compound & space group & case & method & enthalpy relative to the bcc phase [meV/atom] \\
\hline
aluminium & Fm-3m & pressurized to 5 GPa & EAM (force field) & -54.15 \\